Calculated properties

## NiAsSe (Pca2₁, orthorhombic)
DFT-r2SCAN results
interband ε2 (0.5 eV): 53
interband ε2 (0.75 eV): 14
interband ε2 (1 eV): 16
interband ε2 (1.25 eV): 19
interband ε2 (1.5 eV): 19
interband ε2 (2 eV): 20

## AlCmO3 (R-3c)
DFT-r2SCAN results
formation energy: -3.47 eV/atom

## EuPdTeO6 (P312)
DFT-HSE06 results
computed least direct gap: 0.57 eV

## Y₆ZnTe₃S₂ (C2/m, monoclinic)
r2SCAN+rVV10 results
states at Fermi level with spin-orbit coupling: 0.36 per eV per atom